At the r2SCAN+D3(BJ) level, a nanosheet of SnTeS4 [P2/m] (4 ML) shows an EA of 5.18 eV.